Simulation summary

DFT (r2SCAN) gives Sr6Ge [P21/m] a ΔE_f of -0.26 eV atom⁻¹.
DFT (r2SCAN) predicts that rhombohedral MnReN2 [R3m] has a shear modulus G of 95 GPa and an elastic modulus of 252 GPa.
r2SCAN+U gives AgFeF5 [P-1] a K_0 of 36 GPa.
r2SCAN+rVV10 predicts that monoclinic Ti2Se5 [P21/m] has a ΔE_f of -1.11 eV atom⁻¹.
DFT (r2SCAN) gives tetragonal PbVO3 [P4mm] a ΔE_f of -2.13 eV atom⁻¹.
DFT (r2SCAN) gives LuIrO4 [Pnma] a crystal density of 9.33 g cm⁻³, an energy above the convex hull of competing phases of 58 meV/atom and an E_coh per atom of 5.85 eV atom⁻¹.
hybrid DFT (HSE06) gives monoclinic Li2IrTeSe5 [P21/c] a mean atomic volume of 21.6 Å^3/atom.
DFT (r2SCAN) predicts that tetragonal Mn11Si9N20 [I-4] has a mean atomic volume of 10.6 Å^3/atom.
DFT (r2SCAN) gives the (001) facet of monoclinic La2HfO5 [C2/c] an E_surf of 1.17 J/m^2.
DFT (r2SCAN) predicts that hexagonal silver aluminium oxide (AgAlO2) [P63/mmc] has a crystal density of 6.29 g cm⁻³, an energy above the convex hull of competing phases of -59 meV/atom and an E_coh per atom of 5.22 eV atom⁻¹.
DFT (r2SCAN) gives orthorhombic SrHf2CoP4 [Cmmm] a crystal density of 6.59 g cm⁻³, an energy above the convex hull of competing phases of 129 meV/atom, an E_coh per atom of 5.16 eV atom⁻¹ and a total DOS at the Fermi energy of 0.27 per eV per atom.
r2SCAN+rVV10 predicts that Nb7S9 [R3] has a shear modulus G of 80 GPa and an elastic modulus of 197 GPa.
DFT (r2SCAN) gives orthorhombic Ba2CuTiN3 [Pmma] a ΔE_f of -1.02 eV atom⁻¹.
r2SCAN+rVV10 predicts that the (110) facet of orthorhombic Cs3AuPb2Sn2 [Pmmn] has an E_surf of 0.26 J/m^2.
DFT (PBEsol) predicts that Nb2O3 [R-3c] has a ΔE_f of -2.26 eV atom⁻¹.
HSE06 fit to orders predicts that trirutile Ta2VO6 (transition: Néel) has a θ_CW (HSE06, fit to magnetic configurations) of -32 K.